DFT results

- InGaZnO4 (amorphous, bare surface), C atom (in C4H10Ga; bonded to 2 H, C and Ga; C-C 1.53 Å, C-Ga 1.99 Å) of reacted GaEt3 (split into C4H10Ga (on O) and C2H5 (on Ga)), adsorbate coverage of 0.86 per nm²: r2SCAN on r2SCAN+rVV10 geometries (remark: one small patch, and a learned potential made the glass; other products may be lower) ground-state partial charge on C from Bader analysis -0.41 e, atoms-in-molecules (AIM) charge on C with the core vacancy present and its charge counted -1.17 e, Bader electrons gained by the adsorbate upon core-hole creation (overestimates the charge transfer) 0.19